| crystal | functional | remark | E_segr vs the solute in its ground-state site in bulk Cu (<0 = bound) [eV] |
|---|---|---|---|
| Cl diffusion along the Σ13 (320)[001] symmetric tilt grain boundary in fcc Cu | PBEsol | the same calculation in r2SCAN missed its lab check | -1.11 |